Computed values

At the ωB97X-D3(BJ) level, gaseous Zr(SiCl3)Cl3⁻ (doublet, anion of: trichloro(trichlorosilyl)zirconium) shows a lowest Hirshfeld spin population on one lone Cl on the central Zr of 0.03 and a highest Hirshfeld spin population on one lone Cl on the central Zr of 0.06.